[r2SCAN meta-GGA] Ni5CuGe2 in Pbam: first-neighbor distance r(Ni–Ge) = 2.46 angstrom, first-neighbor distance r(Ni–Cu) = 2.47 angstrom
[r2SCAN+rVV10] orthorhombic C7H8O3S in P212121: first-neighbor distance r(H–O) = 0.98 angstrom, first-neighbor distance r(C–H) = 1.08 angstrom, first-neighbor distance r(C–O) = 1.36 angstrom, smallest carbon–carbon separation d_min = 1.37 angstrom, first-neighbor distance r(C–S) = 1.71 angstrom
[r2SCAN+U] monoclinic VAc2CaO6 in P21/c: first-neighbor distance r(V–O) = 1.89 angstrom, first-neighbor distance r(Ca–O) = 2.27 angstrom, first-neighbor distance r(Ac–O) = 2.51 angstrom
[r2SCAN meta-GGA] orthorhombic disilver selenide (Ag2Se) in Pnma: first-neighbor distance r(Ag–Se) = 2.66 angstrom
[r2SCAN meta-GGA] monoclinic Co3CrP4 in Pm: first-neighbor distance r(Cr–P) = 2.20 angstrom, first-neighbor distance r(Co–P) = 2.21 angstrom
[r2SCAN meta-GGA] monoclinic Ca2Ba in C2/m: smallest calcium–calcium separation d_min = 3.90 angstrom, first-neighbor distance r(Ba–Ca) = 4.13 angstrom
[r2SCAN meta-GGA] LaRuH5 in Immm: first-neighbor distance r(Ru–H) = 1.69 angstrom, first-neighbor distance r(La–H) = 2.56 angstrom
[r2SCAN+rVV10] CsTl3Br4 in Cmmm: first-neighbor distance r(Tl–Br) = 3.28 angstrom, first-neighbor distance r(Cs–Br) = 3.48 angstrom
[r2SCAN meta-GGA] Pt3AuB in C2/m: first-neighbor distance r(Pt–B) = 2.16 angstrom, first-neighbor distance r(Pt–Au) = 2.80 angstrom
[r2SCAN meta-GGA] tetragonal Ni3ScSr2As4 in P-4m2: first-neighbor distance r(Ni–As) = 2.39 angstrom, first-neighbor distance r(Sc–As) = 2.63 angstrom, first-neighbor distance r(Sr–As) = 3.20 angstrom
[r2SCAN+rVV10] C3H6P2O3 in Pmn21: first-neighbor distance r(C–H) = 1.09 angstrom, first-neighbor distance r(C–O) = 1.45 angstrom, first-neighbor distance r(P–O) = 1.63 angstrom, first-neighbor distance r(C–P) = 1.85 angstrom
[r2SCAN meta-GGA] Cs2LaCu3F12 in R-3m: first-neighbor distance r(Cu–F) = 1.89 angstrom, first-neighbor distance r(La–F) = 2.43 angstrom, first-neighbor distance r(Cs–F) = 2.86 angstrom